Computed values

crystal	symmetry	system	experiment	method	remark	result
Rh4Zr4AsP3	P-43m	-	-	r²SCAN	-	E_f -1.18 eV per atom
Cs2RbAlF6	R-3	on the lattice of Cs2RbRhF6	-	r²SCAN	without LO-TO splitting	top zone-centre optical mode 534 cm⁻¹
Ir4Cu3	R3	at 5 GPa	-	GGA-PBEsol	without LO-TO splitting	top zone-centre optical mode 234 cm⁻¹
AuLuSTe	R-3m	-	-	r²SCAN+D3(BJ)	-	lowest q = 0 optical phonon frequency ν_opt (minus sign if imaginary) 22.84 cm⁻¹
tin telluride SnTe	Pnma	pressure: 4 GPa	-	LDA	without LO-TO splitting	top zone-centre optical mode 145 cm⁻¹
Sc4Cu3	R-3m	-	-	SevenNet-l3i5 (machine-learned potential)	-	K_0 85 GPa
zirconium selenide ZrSe2	R-3m	pressure: 2 GPa	-	r²SCAN+D3(BJ)	-	relative volume change -5.346 %
TlNO3	R3m	-	-	GGA-PBEsol	-	C33 13.72 GPa; C44 4.03 GPa; Poisson's ratio ν_H in the Hill approximation 0.369; longitudinal sound velocity v_l (polycrystalline) 2.154 km/s; transverse elastic wave velocity in the polycrystal 0.981 km/s; Debye temperature derived from elastic moduli 128.2 K
antifluorite Mg2Si	-	biaxially strained by +1% in the (111) plane	unstrained Mg2Si (antifluorite, Fm-3m): band gap = 0.77 eV (0 K)	PBEsol+D3(BJ)	doubtful: the gap is so narrow that the bands may be crossed or inverted	calculated bandgap energy 0.14 eV
SiCO4	P1	-	-	GGA-PBEsol	-	ε_∞ (isotropic average) 2.471; long-wavelength refractive index n_∞ averaged over polarisation directions 1.572
indium aluminum gallium nitride In2AlGa3N6	P1	-	-	GGA-PBEsol	doubtful	ε_∞ (isotropic average) 6.613; long-wavelength refractive index n_∞ averaged over polarisation directions 2.572
Bi2O2Se	I4/mmm	+1% biaxial strain in the (100) plane	-	PET-OMat-S (machine-learned potential)	-	E(ε) − E(0) 1.465 meV atom⁻¹; avg. in-plane stress (+ = tension) 1.207 GPa
intermetallic TiNbRu2	P4/mmm	+3.6% [100]/[001] shear strain	-	GGA-PBEsol	-	density of states within about 0.2 eV of the Fermi energy 1.020 states/eV per atom; mean Fermi speed 3.227 10⁵ m/s; E(ε) − E(0) 5.422 meV atom⁻¹; stress in shear 3.179 GPa
Al3In2P3Sb2	R3m	with the lattice vectors of Ga2Al3P3Sb2	-	r²SCAN+rVV10+SOC	-	density of states within about 0.2 eV of the Fermi energy 0.069 states/eV per atom
intermetallic ScAlGa	Cmcm	-	-	HSE	-	calculated bandgap energy 0.00 eV
Au4ScHfMg2Sr2	C222	-	-	PET-OMat-S (machine-learned potential)	-	lowest q = 0 optical phonon frequency ν_opt (minus sign if imaginary) 50.69 cm⁻¹